DFT results

Task: estimate the r2SCAN result for HfPd4Au in F-43m.
Answer: calculated bandgap 0.00 eV

Q: What does r2SCAN+SOC give for RuIr3 in Pmmm?
A: The calculated bandgap is 0.00 eV.